[HSE06-D3(BJ)//r²SCAN+rVV10] Si0.5Ge0.5(100) carrying OH on the Si and H on the Ge of each dimer, alternately on either side of the row, reaction MoO2Cl2 → MoOCl2(H)* + O* (in which the surface's Si-Ge bond parts, with what it took from the surface in brackets, with further changes of bonds), 1.22 nm² surface unit cell (remark: not checked against measurements; one random arrangement of the alloy; other bonds change too): energy of the adsorbed products relative to the separated reactants = -1.96 eV
[transition-state theory on rev-vdW-DF2//r²SCAN+rVV10] clean (111) surface of iridium, reaction [C4H9S]* + HfCl4 → Cl* + [C4H9S]HfCl3 at a full inhibitor layer of butanethiol (bound by BuSH → C4H9S* + ½ H2; 5.7 per nm²), less one molecule per cell,, 1.59 nm² periodic slab, gas held at 10 Pa (remark: not checked against measurements; from a constrained structure, not a true saddle; the separated products may be too high; the top may be a constrained point on the way into the layer; with estimated vibrations): log10(r_net / s⁻¹) per site at 150 °C, competing reactions neglected = -12.2, log10(r_net / s⁻¹) per site at 250 °C, competing reactions neglected = -9.9, log10(r_net / s⁻¹) per site at 350 °C, competing reactions neglected = -8.3
[transition-state theory on r²SCAN+rVV10] hydroxylated wurtzite ZnO(0001), with 5.6 bridging OH per nm², reaction O-[C3H9Si]* + HfCl4 → O-HfCl3* + [C3H9Si]Cl at a full inhibitor layer of (dimethylamino)trimethylsilane (bound by SiMe3(NMe2) + H* → SiC3H9* + C2H7N; 2.8 per nm²), less one molecule per cell,, 1.44 nm² cell, gas at 10 Pa (remark: not checked against measurements; an unconfirmed saddle; other bonds change too; the polar slab has an unscreened field; with estimated vibrations): log10(r_net / s⁻¹) per site at 150 °C, competing reactions neglected = -15.4, log10(r_net / s⁻¹) per site at 250 °C, competing reactions neglected = -10.0, log10(r_net / s⁻¹) per site at 350 °C, competing reactions neglected = -6.2
[transition-state theory on rev-vdW-DF2//r²SCAN+rVV10] OH-terminated amorphous Al2O3 (7.2 OH nm⁻²), reaction O-[C8H11O2Si]* + MoCl5 → O-MoCl4* + [C8H11O2Si]Cl at a full inhibitor layer of trimethoxy(phenyl)silane (bound by SiPh(OMe)3 + H* → SiC8H11O2* + CH4O; 1.8 per nm²), 1.11 nm² periodic slab, gas held at 10 Pa (remark: not checked against measurements; an unconfirmed saddle; one patch of a glass that a learned potential made; the slab has a lower form; with estimated vibrations): activation energy of the reaction from the adsorbed state, from the local Arrhenius slope at 400 °C = 1.06 eV, lg(k/s⁻¹) for the reaction starting from the adsorbed state, 400 °C = 5.6, base-10 logarithm of the reactive sticking coefficient, 400 °C = -6.8
[r²SCAN+rVV10] OH-terminated amorphous HfO2 (6.7 OH nm⁻²), (cyclopentadienyl)trimethoxohafnium adsorbed on a full inhibitor layer of acetylacetone (enol) (bound by Hacac + OH* → C5H7O2* + H2O; 3.3 per nm²), less one molecule per cell,, 1.19 nm² surface unit cell (remark: one patch of a glass that a learned potential made): shortest distance from the molecule's Hf to an inhibitor's H = 3.08 Å, elevation of the precursor's Hf above the highest non-hydrogen atom of the undisturbed layer = 0.6 Å, net QTAIM (Bader) charge of the adsorbed species = 0.00 e
[optB88-vdW//r²SCAN+rVV10] clean (100) surface of copper, reaction [C4H9S]* + Ru(tmm)(CO)3 → [C4H9S]Ru(tmm)(CO)2* + CO (Ru(tmm)(CO)3 = tricarbonyl(trimethylenemethane)ruthenium) at a full inhibitor layer of butanethiol (bound by BuSH → C4H9S* + ½ H2; 5.9 per nm²), 1.01 nm² surface unit cell (remark: not checked against measurements; from a constrained structure, not a true saddle): ΔETS (vs. separated reactants) = 5.92 eV, Ea from the adsorbed state = 6.40 eV
[transition-state theory on optB88-vdW//r²SCAN+rVV10] clean (0001) surface of ruthenium, reaction [C2H3O2]* + HfCp2Me2 → Me* + [C2H3O2]Hf(C5H5)2Me* (HfCp2Me2 = bis(cyclopentadienyl)dimethylhafnium) at a full inhibitor layer of acetic acid (bound by AcOH → C2H3O2* + ½ H2; 7.6 per nm²), 1.57 nm² periodic slab, gas held at 10 Pa (remark: not checked against measurements; from a constrained structure, not a true saddle; the final products' energy is unknown; with estimated vibrations): log10(r_net / s⁻¹) per site at 150 °C, competing reactions neglected = -53.0, log10(r_net / s⁻¹) per site at 250 °C, competing reactions neglected = -43.6, log10(r_net / s⁻¹) per site at 350 °C, competing reactions neglected = -37.1
[transition-state theory on optB88-vdW//r²SCAN+rVV10] w-CoO(0001) with a bridging OH density of 5.7 × 10¹⁴ cm⁻² (Co native oxide model), reaction Ru(tmm)(CO)3 → C7H5O3Ru* + H* (by C-H scission, and then H2O leaves to the gas; Ru(tmm)(CO)3 = tricarbonyl(trimethylenemethane)ruthenium) at a full inhibitor layer of butylphosphonic acid (bound by BuPO3H2 → PC4H10O3* + H*; 2.8 per nm²), 1.40 nm² periodic slab, gas held at 10 Pa (remark: not checked against measurements; from a constrained structure, not a true saddle; the highest top is that of the by-product's leaving; this method nearly closes the oxide's gap; with estimated vibrations): log10(r_net / s⁻¹) per site at 150 °C, competing reactions neglected = -25.9, log10(r_net / s⁻¹) per site at 250 °C, competing reactions neglected = -21.1, log10(r_net / s⁻¹) per site at 350 °C, competing reactions neglected = -17.8
[rev-vdW-DF2//r²SCAN+rVV10] clean (110) surface of molybdenum, MoO2Cl2 adsorbed on a full inhibitor layer of phenylphosphonic acid (bound by PhPO3H2 → PC6H6O3* + ½ H2; 2.0 per nm²), 1.54 nm² surface unit cell (remark: not checked against measurements): adsorption energy for molecular (undissociated) adsorption, negative if favorable = -2.06 eV
[transition-state theory on rev-vdW-DF2//r²SCAN+rVV10] clean (110) surface of tungsten, reaction AlEt3 → C6H14Al* + H* (by C-H scission; AlEt3 = triethylaluminium) at a full inhibitor layer of butanethiol (bound by BuSH → C4H9S* + ½ H2; 6.1 per nm²), less one molecule per cell,, 1.48 nm² periodic slab, gas held at 10 Pa (remark: not checked against measurements; assumes that the H is carried off; from a constrained structure, not a true saddle; its electronic state is in doubt; the inhibitors move aside, over an unknown barrier; the reference layer relaxed to a lower form; the top may be a constrained point on the way into the layer; with estimated vibrations): log10(r_net / s⁻¹) per site at 150 °C, competing reactions neglected = -13.0, log10(r_net / s⁻¹) per site at 250 °C, competing reactions neglected = -11.1, log10(r_net / s⁻¹) per site at 350 °C, competing reactions neglected = -9.9
[transition-state theory on ωB97M-V//r²SCAN+rVV10] H-terminated Ge(100)-(2×1), one H per surface dimer atom, Mo(CO)6 adsorbed, 1.28 nm² surface unit cell (remark: not checked against measurements): log10(k_des/s⁻¹) for molecular desorption at 150 °C = 11.6, log10(k_des/s⁻¹) for molecular desorption at 250 °C = 12.6
[transition-state theory on optB88-vdW//r²SCAN+rVV10] Si(100)-(2×1) surface with one NH2 and one H per dimer and all NH2 groups aligned on one side of the row, reaction N-H* + MoCl5 → N-MoCl4* + HCl at a full inhibitor layer of butanethiol (bound by BuSH + NH2* → C4H9S* + NH3; 3.4 per nm²), less one molecule per cell,, 1.18 nm² periodic slab, gas held at 10 Pa (remark: not checked against measurements; from a constrained structure, not a true saddle; the products lie above the transition state; with estimated vibrations): lg(k/s⁻¹) for the reaction starting from the adsorbed state, 400 °C = 5.2
[transition-state theory on ωB97M-V//r²SCAN+rVV10] β-Si3N4(0001) with 6.0 OH and 6.0 NH per nm², carrying the product of Ru(chd)(CO)3 → Ru(chd)(CO)2* + CO, reaction Ru(chd)(CO)2* + H2 → Ru(chd)(CO)2(H2) (which leaves the surface), 1.50 nm² periodic slab, gas held at 10 Pa (remark: not checked against measurements; the reference surface relaxed to a lower form; the slab has a lower form): log10(r_net / s⁻¹) per site at 150 °C, competing reactions neglected = -0.4, log10(r_net / s⁻¹) per site at 250 °C, competing reactions neglected = 0.5, log10(r_net / s⁻¹) per site at 350 °C, competing reactions neglected = 1.1, log10(r_net / s⁻¹) per site at 450 °C, competing reactions neglected = 1.6
[transition-state theory on r²SCAN+rVV10] bare TiN(100) slab, MoO2Cl2 adsorbed on a full inhibitor layer of 2,2,6,6-tetramethyl-3,5-heptanedione (enol) (bound by Hthd → C11H19O2* + ½ H2; 1.7 per nm²), less one molecule per cell,, 1.78 nm² surface unit cell (remark: not checked against measurements; its electronic state is in doubt; with estimated vibrations): Arrhenius Ea for molecular desorption at 400 °C = 4.75 eV, log10 of the prefactor of molecular desorption in s⁻¹ at 400 °C = 19.1, log10(k_des/s⁻¹) for molecular desorption at 250 °C = -26.6, log10(k_des/s⁻¹) for molecular desorption at 400 °C = -16.4, log10(k_des/s⁻¹) for molecular desorption at 550 °C = -10.0
[transition-state theory on r²SCAN+rVV10] hydroxylated hexagonal La2O3(0001) (10.0 OH/nm²), reaction O-H* + HfCl4 → O-HfCl3* + HCl at a full inhibitor layer of aniline (bound by aniline + OH* → C6H6N* + H2O; 3.3 per nm²), less one molecule per cell,, 1.20 nm² periodic slab, gas held at 10 Pa (remark: not checked against measurements; from a constrained structure, not a true saddle; the slab has a lower form; the surface has many forms, and lower ones may exist; the true top may be higher; with estimated vibrations): activation energy of the reaction from the adsorbed state, from the local Arrhenius slope at 250 °C = 0.59 eV, log10 of the pre-exponential factor for the reaction from the adsorbed state in s⁻¹ at 250 °C = 15.0, lg(k/s⁻¹) for the reaction starting from the adsorbed state, 250 °C = 9.3, base-10 logarithm of the reactive sticking coefficient, 250 °C = 0.0
[transition-state theory on optB88-vdW//r²SCAN+rVV10 (no better than guessing on published processes)] clean Ru(0001) against amorphous Al2O3 bearing 7.2 F/nm², initial uptake of tricarbonyl(2,3-dimethylbutadiene)ruthenium with no inhibitor, under 10 Pa of precursor (remark: r2SCAN+rVV10 missed its lab check on sticking probabilities; first steps on ideal surfaces, not a film's selectivity; one patch of a glass that a learned potential made; the slab has a lower form; this approach missed its lab check on selectivity; uptake on Ru(0001) may be too high): log10 of the uptake rate on Ru(0001) over that on fluorinated Al2O3 at 250 °C = 7.1, log10 of the uptake rate on Ru(0001) over that on fluorinated Al2O3 at 350 °C = 6.7
[r²SCAN+rVV10] OCH3-covered SiO2(101) in the α-cristobalite phase with an areal density of 4.9 OCH3/nm², reaction HfCl4 → HfCl3* + Cl* (opening one of the surface's Si-O bonds), 1.63 nm² surface unit cell (remark: this method missed its lab check on barriers; a higher saddle may lie on the way): Ea from the adsorbed state = 1.74 eV, ΔETS (vs. separated reactants) = 0.68 eV
[r²SCAN+rVV10] amorphous Si2N2O substrate exposing 1.7 NH2, 3.4 OH and 3.4 NH sites per square nanometer, reaction N-H* + Mo(PhEt)2 → N-Mo(PhEt)(PhEt·H)* (Mo(PhEt)2 = bis(ethylbenzene)molybdenum), 1.18 nm² surface unit cell (remark: not checked against measurements; its edge-sharing tetrahedra may be unusually reactive; one patch of a glass that a learned potential made; the slab has a lower form): energy of the adsorbed products relative to the separated reactants = 0.76 eV
[transition-state theory on rev-vdW-DF2//r²SCAN+rVV10] clean (111) surface of platinum, reaction MoCl5 → MoCl4* + Cl* at a full inhibitor layer of pyridine (bound by pyridine → C5H4N* + ½ H2; 4.2 per nm²), 1.67 nm² periodic slab, gas held at 10 Pa (remark: not checked against measurements; each molecule is taken to wait as the bound ion; the adsorbed precursor is ionized, so this holds only at about one per cell; with estimated vibrations): activation energy of the reaction from the adsorbed state, from the local Arrhenius slope at 400 °C = 1.26 eV, lg(k/s⁻¹) for the reaction starting from the adsorbed state, 400 °C = 2.5, log10 of the one-way (forward) rate per site in s⁻¹ at 400 °C, with no reverse reaction = 2.2
[r²SCAN+rVV10] θ-TaN(0001), with a full layer of NH in the places of the next N, MoF6 adsorbed, 0.89 nm² surface unit cell (remark: not checked against measurements; includes a rearrangement of the surface): adsorption energy for molecular (undissociated) adsorption, negative if favorable = -1.89 eV
[rev-vdW-DF2//r²SCAN+rVV10] bare Co(0001), reaction Hf(MeCp)2Me2 → C14H19Hf* + H* (by C-H scission; Hf(MeCp)2Me2 = dimethylbis(methylcyclopentadienyl)hafnium), 1.47 nm² cell (remark: not checked against measurements): reaction energy from the separated reactants to the adsorbed products, with the surface annealed = -1.54 eV
[r²SCAN+rVV10] amorphous MoO3 with 4.1 OH/nm² (model of the native oxide on Mo), reaction C4H12NOSi* + H2 → C4H13NOSi + H* at a full inhibitor layer of bis(dimethylamino)dimethylsilane (bound by SiMe2(NMe2)2 + H* → SiC4H12N* + C2H7N; 2.0 per nm²), 1.46 nm² surface unit cell (remark: this method missed its lab check on layers' densities and losses; one patch of a glass that a learned potential made): Ea from the adsorbed state = 2.01 eV, ΔETS (vs. separated reactants) = 1.87 eV, energy of the adsorbed products relative to the separated reactants = 0.56 eV, reaction energy to the fully separated products, referenced to the separated reactants = 2.11 eV, desorption energy of the gaseous by-product = 1.56 eV
[transition-state theory on rev-vdW-DF2//r²SCAN+rVV10] bare RuO2(110), reaction HfCl4 → HfCl3* + Cl*, 1.18 nm² cell, gas at 10 Pa (remark: this method missed its lab check on sticking probabilities; its electronic state is in doubt; r2SCAN+rVV10's magnetism here may be an artefact): log10(r_net / s⁻¹) per site at 150 °C, competing reactions neglected = 4.2, log10(r_net / s⁻¹) per site at 250 °C, competing reactions neglected = 4.1, log10(r_net / s⁻¹) per site at 350 °C, competing reactions neglected = 4.1, log10(r_net / s⁻¹) per site at 450 °C, competing reactions neglected = 4.0
[transition-state theory on r²SCAN+rVV10] GaN(0001) with θ(OH) = 0.75 and θ(H2O) = 0.25 per top-layer Ga atom, RuO4 adsorbed, 1.05 nm² surface unit cell (remark: not checked against measurements; the polar slab has an unscreened field; the slab has a lower form): Arrhenius Ea for molecular desorption at 250 °C = 0.36 eV, log10 of the prefactor of molecular desorption in s⁻¹ at 250 °C = 15.4, log10(k_des/s⁻¹) for molecular desorption at 150 °C = 11.2, log10(k_des/s⁻¹) for molecular desorption at 250 °C = 12.0, log10(k_des/s⁻¹) for molecular desorption at 350 °C = 12.5, log10(k_des/s⁻¹) for molecular desorption at 450 °C = 12.9